First-principles data

We ran GGA-PBEsol on a (11-20)-oriented surface of ordered Si₀.₅Ge₀.₅ in No. 166 (d_slab = 3.9 Å, hydrogen termination) and found that its surface energy referenced to the bulk and molecular H₂ is 0.245 J m-2. When the (110) surface of C in Fd-3m (20.1 Å film, hydrogen-capped) is calculated with GGA-PBEsol, the surface energy referenced to the bulk and molecular H₂ is -0.798 J m-2. When a (110)-oriented surface of zinc-blende SnC (d_slab = 3.6 Å, hydrogen termination) is calculated with PBE+D3 (remark: doubtful: it includes the strain energy of another functional's geometry), the surface energy referenced to the bulk and molecular H₂ is -0.151 J m-2. We ran LAK on the (10-11) surface of R8 Si in R-3 (19.8 Å film, hydrogen-capped) (remark: doubtful: it includes the strain energy of another functional's geometry) and found that its surface energy referenced to the bulk and molecular H₂ is -0.130 J m-2. We ran LDA on a (100)-oriented surface of ordered Ge₀.₇₅Si₀.₂₅ in No. 12 (d_slab = 19.5 Å, hydrogen termination) (remark: doubtful: it includes the strain energy of another functional's geometry) and found that its surface energy referenced to the bulk and molecular H₂ is 0.284 J m-2. We ran GGA-PBEsol on a (110)-oriented surface of ordered Sn₀.₅Ge₀.₅ in No. 216 (d_slab = 4.3 Å, hydrogen termination) and found that its surface energy referenced to the bulk and molecular H₂ is 0.412 J m-2. We ran GGA-PBEsol on the (110) surface of diamond-cubic Ge in Fd-3m (10.1 Å film, hydrogen-capped) and found that its surface energy referenced to the bulk and molecular H₂ is 0.377 J m-2. We ran LDA on a (100)-oriented surface of ordered Si₀.₅Sn₀.₅ in No. 44 (d_slab = 4.2 Å, hydrogen termination) (remark: doubtful: it includes the strain energy of another functional's geometry) and found that its surface energy referenced to the bulk and molecular H₂ is 0.095 J m-2.